When atomic Al adsorbed on Al-terminated θ-CuAl2(001) precovered with 10.9 O per nm² (lateral cell area: 1.46 nm²) is calculated with r2SCAN+rVV10//rev-vdW-DF2 (remark: the same calculation in rev-vdW-DF2 missed its lab check on clean surfaces; the surface itself rearranges; the layer has a lower arrangement that the search missed; may include a further rebuilding of the surface), the formation energy relative to Al(s) is -0.97 eV and the shift in adsorption energy vs. the clean surface (positive if weaker) is -1.14 eV.